DFT results

Ir3Ga2Al (space group P4/mmm), -0.75% biaxial strain in the (001) plane
functional: r²SCAN
remark: doubtful: the average over energy may be far from the value at the Fermi level itself, and can even change the other way
electronic DOS in a window of about ±0.2 eV centered on the Fermi energy: 0.349 states/eV per atom

Sr2NbO4 (space group I4/mmm), at 10 GPa
functional: HSE
lowest zone-center optical phonon frequency (negative if imaginary): 112.3 1/cm

W5V3 (space group #229)
functional: HISS
calculated E_gap: 0.00 eV

KHI2 (space group R-3m)
functional: r²SCAN
cell volume per atom: 46.0 Å³/atom

Rb2Pt (space group Fm-3m)
functional: MACE-MPA-0+D3(BJ) (machine-learned potential)
cell volume per atom: 41.8 Å³/atom

Al4InSbAs4 (space group #160), (11-20) biaxial strain, ε = -1%
functional: HSEsol+SOC
cell volume per atom: 24.4 Å³/atom

Ta3NbSi2 (space group #42)
functional: GGA-PBEsol
formation enthalpy: -0.61 eV atom⁻¹

Sr2SeH2 (space group #139), shear strain of +6.75% between the [110] and [001] directions
functional: r²SCAN
strain energy: 5.229 meV atom⁻¹
shear stress τ: 1.274 GPa

aluminium monoxycarbide (Al2CO) (space group #166)
functional: r2SCAN+rVV10
cell volume per atom: 9.9 Å³/atom

Zr3CdN4 (space group #139)
functional: MACE-MPA-0 (machine-learned potential)
formation enthalpy: -1.20 eV atom⁻¹

TiIn2ZnO6 (space group #146)
functional: DFT-LDA
cell volume per atom: 11.2 Å³/atom

Ag2BaSi2 (space group #139), (110) biaxial strain, ε∥ = +2%, ε⊥ = 0
functional: HSE
electronic DOS in a window of about ±0.2 eV centered on the Fermi energy: 0.317 states/eV per atom
strain energy: 8.450 meV atom⁻¹
average of the two in-plane principal stresses (tension taken as positive): 2.887 GPa

NiLiHf (space group #107)
functional: GGA-PBEsol
lowest zone-center optical phonon frequency (negative if imaginary): 157.0 1/cm

GaNiY (space group #194)
functional: GGA-PBEsol
elastic stiffness constant C44: 44.62 GPa
νH: 0.352
speed of sound (longitudinal, polycrystalline): 4.515 km/s
vt (polycrystal): 2.158 km/s
elastic-constant Debye temperature TD: 276.2 K

Zn3MgSTe3 (space group #160)
functional: r²SCAN
remark: without LO-TO splitting
highest optical phonon frequency at Γ: 327 1/cm

GaCdBa (space group #194), lattice parameters set to BaCdSn values
functional: r²SCAN
mean distance to the closest neighbouring atom: 3.157 Å
⟨d⟩ from the Ga site to its 3 NNs: 2.858 Å

Al6Ir2CoTi3 (space group #65)
functional: PET-OMAD-S (machine-learned potential)
cell volume per atom: 14.3 Å³/atom

Ca2ZnH3O3F3 (space group Cm)
functional: GGA-PBEsol
formation enthalpy: -2.34 eV atom⁻¹

AlCuPt2Co2 (space group #99)
functional: LDA+SOC
electronic DOS in a window of about ±0.2 eV centered on the Fermi energy: 0.907 states/eV per atom
largest local spin magnetic moment μ_spin: 1.797 μB
maximum absolute local orbital moment: 0.080 μB

Sr2As2O2TeSe2 (space group #12)
functional: GGA-PBEsol
remark: doubtful
average electronic part of the relative permittivity: 14.63
direction-averaged n(0): 3.825

IrSr2Ge (space group #38)
functional: PET-OMAD-S (machine-learned potential)
Voigt–Reuss–Hill shear modulus: 19.61 GPa
modulus of elasticity (Hill average): 51.69 GPa
νH: 0.318
speed of sound (longitudinal, polycrystalline): 3.298 km/s
vt (polycrystal): 1.705 km/s
elastic-constant Debye temperature TD: 189.3 K

SnLi2K2Te4 (space group #42), (001) biaxial strain, ε = +1.2%
functional: r²SCAN
calculated E_gap: 1.39 eV

LiAgRh4 (space group #47), shear strain of +2.4% between the [010] and [001] directions
functional: r²SCAN
remark: without LO-TO splitting
highest optical phonon frequency at Γ: 527 1/cm

Zn2Ti3Hf (space group #164), lattice parameters set to HfTi3Al2 values
functional: GGA-PBEsol
electronic DOS in a window of about ±0.2 eV centered on the Fermi energy: 1.495 states/eV per atom
spin polarization ratio near the Fermi energy: -10.54 %
largest local spin magnetic moment μ_spin: 0.464 μB